Computed values

reaction Ru(Me-amd)* + O* → Ru(CH3NC(CH3)NCH2)* + OH* on Ru(10-15), Me-amd: N,N'-dimethylacetamidinate by rev-vdW-DF2 → length of the breaking C-H bond in the transition state 1.42 Å, r(H···O) of the newly forming bond in the transition structure 1.29 Å, modulus of the imaginary harmonic frequency of the transition structure on a rigid slab 1457 cm^-1, net atomic Bader charges summed over the adsorbate in the transition state -0.86 e, E_ZPE(TS) − E_ZPE(IS) -0.16 eV
CH₂C(a) → CHC(a) + H(a) on the Co(0001) facet by rev-vdW-DF2 → length of the breaking C-H bond in the transition state 1.37 Å, modulus of the imaginary harmonic frequency of the transition structure on a rigid slab 539 cm^-1, net atomic Bader charges summed over the adsorbate in the transition state -0.80 e, E_ZPE(TS) − E_ZPE(IS) -0.16 eV
the reaction CCHCHCCHCHCH2CO* + O* → CCHCHCCHCHCHCO* + OH* on Rh(211) by rev-vdW-DF2 → length of the breaking C-H bond in the transition state 1.39 Å, r(H···O) of the newly forming bond in the transition structure 1.25 Å, modulus of the imaginary harmonic frequency of the transition structure on a rigid slab 1499 cm^-1, net atomic Bader charges summed over the adsorbate in the transition state -1.54 e, E_ZPE(TS) − E_ZPE(IS) -0.17 eV
reaction Ni(iPr-amd)2* → Ni(CH3CH(CH3)NC(CH3)NC(CH3)CH3)(iPr-amd)* + H* on Al/Ni-terminated NiAl(110), iPr-amd: N,N'-diisopropylacetamidinate by rev-vdW-DF2 → length of the breaking C-H bond in the transition state 1.84 Å, modulus of the imaginary harmonic frequency of the transition structure on a rigid slab 407 cm^-1, net atomic Bader charges summed over the adsorbate in the transition state -1.29 e, E_ZPE(TS) − E_ZPE(IS) -0.23 eV